First-principles data

At the r2SCAN+U shifted to the HSE06 gap level, W2VYO8 (space group P2/c) shows a refractive index at 589 nm in a direction 4° from the a axis of 2.33, a refractive index along the b axis at 589 nm of 2.40 and a refractive index at 589 nm nearly normal to the ab plane of 2.55.

According to r2SCAN+rVV10, Cs2OsP2 (space group Ibam) has a real part of the relative permittivity at 633 nm of 7.1 and an absorptive part ε2 of the complex permittivity for 633 nm light of 1.8.